formula & space group & case & functional & remark & result & observed \\
\hline
Ti$_{2}$FeRe & P4/mmm, tetragonal & - & PET-OMAD-S (machine-learned potential) & - & bulk modulus B 201 GPa & - \\
SrGaGeH & P3m1, trigonal & - & PBEsol & - & elastic stiffness constant C$_{33}$ 65.22 GPa; elastic stiffness constant C$_{44}$ 42.31 GPa; Poisson's ratio from the Hill-averaged bulk and shear moduli 0.179; longitudinal wave speed c$_{L}$ in a polycrystal 4.593 km/s; polycrystalline shear wave velocity 2.872 km/s; θ$_{D}$^el 355.7 K & - \\
rutile HfO$_{2}$ & P4$_{2}$/mnm, tetragonal & - & PBEsol & without LO-TO splitting & top zone-centre optical mode 791 cm-1 & HfO2 (monoclinic, P21/c): highest zone-centre phonon = 774 cm⁻¹ (highest Raman-active mode, Raman spectroscopy) \\
antifluorite K2Se & Fm-3m & on the lattice of K2S & GW (G0W0@PBEsol) & - & calculated band gap 4.01 eV & - \\